Calculated properties

* Li2MgAg3 [No. 164]: PBE bulk modulus B 49 GPa
* ordered PbSe0.5S0.5 [No. 123]: MACE-MPA-0 (machine-learned potential) bulk modulus B 47 GPa
* BaCaTiRuO6 [No. 47]: LDA bulk modulus B 209 GPa
* Zn5SeTe4 [R3m]: Stillinger-Weber (force field) bulk modulus B 61 GPa
* ordered Hf0.5Ti0.5Si2 [No. 22]: MACE-MPA-0 (machine-learned potential) bulk modulus B 154 GPa
* Al6Co2Ni [P-31m]: PET-OMat-S (machine-learned potential) bulk modulus B 115 GPa
* ordered CdSe0.125S0.125Te0.75 [No. 8]: PET-OMAD-S (machine-learned potential) bulk modulus B 43 GPa
* FePd2Co3Ni3 [No. 157]: EAM (force field) bulk modulus B 158 GPa
* ordered GaTe0.5Se0.5 [No. 187]: r²SCAN+D3(BJ) bulk modulus B 28 GPa
* IrCo2Pt [No. 119]: SevenNet-l3i5 (machine-learned potential) bulk modulus B 270 GPa
* SrBiSbO6 [No. 149]: r²SCAN+rVV10 bulk modulus B 95 GPa
* ordered PbTe0.125S0.125Se0.75 [No. 10]: MACE-MPA-0 (machine-learned potential) bulk modulus B 43 GPa